Calculated properties

formula  space group  system  functional  remark  result
monoclinic Sr6Mg7H26  C2/m, monoclinic  (001) surface, outermost layer Sr, subsurface 2 H, from the bulk band edges  r2SCAN  -  ionization potential 4.76 eV
trigonal Ca2MgO3  P-3m1, trigonal  pair of Ca_Mg and Mg_Ca antisite defects, charge: 0  r2SCAN  -  antisite pair formation energy (nearby sites) 0.28 eV
CaAg2O4  I41/a  interstitial Ag  HSE06  further charges may be stable  transition level ε(3+/2+) measured from the VBM 0.14 eV; transition level ε(3+/2+) measured down from the CBM 2.34 eV; transition level ε(2+/1+) measured from the VBM 1.13 eV; transition level ε(2+/1+) measured down from the CBM 1.35 eV
hexagonal Zr6MnTe2  P-62m, hexagonal  (0001) surface, outermost layer Zr3Te2, subsurface Zr3Mn  r2SCAN  -  E_vac − EF 3.50 eV
monoclinic HfO2  P2_1/c, monoclinic  (N_O + Sc_Hf) complex  r2SCAN  -  ΔE relative to the closest pair (lowest found, q = -2, d = 3.84 Å) -0.20 eV; ΔE relative to the closest pair (lowest found, q = -2, d = 4.02 Å) -0.18 eV; ΔE relative to the closest pair (lowest found, q = -2, d = 4.24 Å) -0.20 eV; ΔE relative to the closest pair (lowest found, q = -2, d = 4.36 Å) -0.22 eV; ΔE relative to the closest pair (lowest found, q = -2, d = 4.45 Å) -0.20 eV; ΔE relative to the closest pair (lowest found, q = -2, d = 4.49 Å) -0.16 eV
cubic SrTiO3  -  neutral point defect Vac_O, μ_O at the O-rich limit  r2SCAN  -  defect formation energy (no ionic relaxation) 6.50 eV; change in total magnetic moment 0.0 μ_B
AgGaxAl1−xO2 (x = 0.9)  R-3m, rhombohedral  chemically disordered alloy  HSE06  -  computed band gap with SOC 2.10 eV; computed bowing parameter b of the energy gap -0.08 eV
orthorhombic IrSbS  Pca2_1, orthorhombic  (100) surface, outermost layer SbS, subsurface Ir, from the bulk band edges  r2SCAN  -  ionization potential 5.59 eV
triclinic C28H28Cu2I2N6S2  P-1, triclinic  (001) surface, outermost layer 2 H (out of CH2), subsurface a half layer of H, N, C, C, C, S (out of HS) and CH, from the bulk band edges  r²SCAN+rVV10  -  electron affinity (EA) 2.87 eV
cubic NbC  -  dilute limit of Al doping  r2SCAN  it replaces Nb  solution energy referenced to the solute chemical potential at saturation 0.84 eV; volume change ΔV -3.0 Å³ per solute atom
tetragonal Sr4SbAsO  I4mm, tetragonal  point defect Vac_O  r²SCAN+rVV10 with HSE06 band edges  further charges may be stable  PL FWHM (300 K, hole capture, initial charge 0) 0.31 eV
skutterudite Rh2Ge3Se3  -  (01-12) surface, outermost layer Ge, subsurface Ge2Se2, from the bulk band edges  HSE06  -  ionization potential 4.66 eV
orthorhombic Mg2OSe  Pmmn, orthorhombic  (001) surface, outermost layer MgSe, subsurface O  r2SCAN  -  perpendicular relaxation of the outermost magnesium atoms away from the slab's central plane -0.05 Å; perpendicular relaxation of the outermost selenium atoms away from the slab's central plane 0.14 Å
Ag2GeTeS2  Imm2  V on Ge's site  r²SCAN+rVV10 with HSE06 band edges  -  unpaired electron count at charge 0 1; unpaired electron count at charge -1 2
monoclinic SnIrSe3  P2_1/m, monoclinic  -  r²SCAN+rVV10  -  energy per unit area required to peel a layer from the bulk 21.8 meV Å⁻²; E_exf per atom 56 meV/atom; exfoliation energy relative to a lower-energy bulk stacking 23.8 meV Å⁻²; monolayer density of states at the Fermi level 0.28 per eV per atom; VB–CB overlap (monolayer) 0.28 eV
trigonal Sr3P6O6N8  P-3, trigonal  point defect Vac_N, on the 6g position, fractional coordinates 0.03, 0.33, 0.39  r²SCAN with HSE06 band edges  further charges may be stable  transition level ε(1+/1−) measured from the VBM 3.15 eV; transition level ε(1+/1−) measured down from the CBM 2.87 eV; transition level ε(1−/2−) measured from the VBM 4.41 eV; transition level ε(1−/2−) measured down from the CBM 1.60 eV; transition level ε(2−/3−) measured from the VBM 5.01 eV; transition level ε(2−/3−) measured down from the CBM 1.00 eV
B35 CoSn  -  neutral point defect Vac_Co, μ_Co at the Co-rich limit  r2SCAN  -  formation enthalpy 0.28 eV
N-Nb2O5  C2/m  (001) surface, ending in 3 O over O, 3 O and 4 Nb  r2SCAN  -  height of occupied surface states above the valence-band maximum (VBM) 0.13 eV; mean of the two principal surface stresses (tension positive) 2.7 N/m
YAP (YAlO3)  -  (100) surface, outermost layer 2 O, subsurface Y  r2SCAN  -  height of occupied surface states above the valence-band maximum (VBM) 0.48 eV; energy separation of unfilled surface states below the conduction-band bottom 1.60 eV; mean of the two principal surface stresses (tension positive) 1.7 N/m
monoclinic AgCuGa2Te2Se2  C2, monoclinic  point defect Vac_Ga, Wyckoff site 2b, x = 0, y = 0.27, z = 0.5  r²SCAN+rVV10 with HSE06 band edges  further charges may be stable  transition level ε(2−/3−) measured from the VBM 0.70 eV; transition level ε(2−/3−) measured down from the CBM 0.49 eV
tetragonal Cu2BeSiTe4  I-42m, tetragonal  point defect P_Si, at the chemical potential limit most favorable to the defect  r²SCAN+rVV10 with HSE06 band edges  -  defect formation energy E^f for a mid-gap Fermi level 1.73 eV
cubic Laves phase CaAl2  -  (111) surface, outermost layer Ca, subsurface Al and, on the other side, outermost layer 3 Al, subsurface Ca  r2SCAN  -  surface energy γ̄ (mean of top and bottom surfaces) 1.03 J/m2; mean tensile surface stress τ (in-plane average) 1.2 N/m
pyrochlore Er2Mn2O7  -  (211) surface, outermost layer a half layer of ErMn, subsurface 2 O  r²SCAN+U  -  surface formation energy 2.00 J/m2
beta-Si3N4  -  point defect B_N, position 2c, fractional coordinates 1/3, 2/3, 0.25, growth conditions minimizing the defect's E_f  r²SCAN with HSE06 band edges  -  defect formation energy E^f for a mid-gap Fermi level 2.97 eV
epsilon-Ti2N  P42/mnm  (110) surface, ending in Ti over Ti2N2  r2SCAN  -  mean of the two principal surface stresses (tension positive) 1.1 N/m
4H-SiC  -  (Ga_Si + Ge_Si) complex  HSE06  -  pair binding energy (Fermi energy at the valence band edge, energy cost of separating the pair) -0.04 eV; pair binding energy (Fermi energy at mid-gap, energy cost of separating the pair) -0.05 eV; pair binding energy (Fermi energy at the conduction band edge, energy cost of separating the pair) -0.05 eV; pair binding energy (neutral pair from neutral constituents, energy cost of separating the pair) -0.04 eV
InAs  -  point defect Zn_i, at the chemical potential limit most favorable to the defect  r²SCAN+rVV10 with HSE06 band edges  -  formation energy (charge +2, Fermi level at VBM) 0.39 eV; formation energy (charge +1, Fermi level at VBM) 0.80 eV; formation energy (charge 0, Fermi level at VBM) 1.22 eV
tetragonal AgZn2InTe4  I-42m, tetragonal  point defect F_Te  r²SCAN+rVV10 with HSE06 band edges  -  transition level ε(1+/1−) measured from the VBM 0.71 eV; transition level ε(1+/1−) measured down from the CBM 0.82 eV
rutile GeO2  P4_2/mnm, tetragonal  point defect Vac_O  r²SCAN with HSE06 band edges  further charges may be stable  transition level ε(2+/0) measured from the VBM 2.47 eV; transition level ε(2+/0) measured down from the CBM 1.26 eV
orthorhombic BaAl2Si3O4N4  Cmc2_1, orthorhombic  (110) surface, outermost layer Ba, subsurface N  r2SCAN  -  perpendicular relaxation of the outermost barium atoms away from the slab's central plane -0.57 Å
InGaZnO4  -  Fe migration by the interstitial mechanism, ordered crystalline, charge +2, unpaired electrons: 4  RPA+ on HSE06's orbitals  this method missed its lab check  diffusion barrier along [0 1 0] 0.36 eV
orthorhombic CaIn2S4  Cccm, orthorhombic  point defect S_i, at the chemical potential limit most favorable to the defect  r²SCAN with HSE06 band edges  further charges may be stable  formation energy (charge -2, Fermi level at VBM) 4.89 eV